First-principles data

Q: What does ωB97X-D3(BJ) give for gaseous HfF4(OMe2)⁻ (doublet, anion of: (dimethyl ether)tetrafluorohafnium) (remark: the ion is at best metastable)?
A: The maximum bond angle θ(F-Hf-O) is 117 deg.